Calculated properties

| crystal | space group | system | theory | calculated VBM–CBM gap [eV] |
|---|---|---|---|---|
| In5AlN6 | R3 | -3.6% (0001) biaxial strain | HSE06@PBE | 1.06 |